Formula; System; Functional; Remark; Core-level O 1s binding energy (from the vacuum level of the adsorbate-free surface, calibrated to one measured line) [eV]; Core-level O 1s binding-energy shift (relative to the substrate's own line) [eV]
bare monoclinic-phase HfO2 (-111) substrate; "surface O atom (bonded to H and 2 Hf; 0.1 Å above the adsorbate-free surface's top heavy atom) beside reacted EtCOOH (split into C3H5O2 (on Hf) and H (on O)), surface coverage 0.76 nm⁻²"; HSE06 ΔSCF on r²SCAN+rVV10 geometries; "its lab check passed, but had no case like this; other products may be lower"; 537.24; 1.76
low-cristobalite SiO2(101) covered with OCH3 at an areal density of 4.9 nm⁻²; "surface O atom (bonded to 2 Si, and to Hf of the adsorbate; 2.2 Å below the adsorbate-free surface's top heavy atom) beside intact adsorbed HfCl4, surface coverage 0.61 nm⁻²"; HSE06 ΔSCF on r²SCAN+rVV10 geometries; its lab check passed, but had no case like this; 537.66; 0.86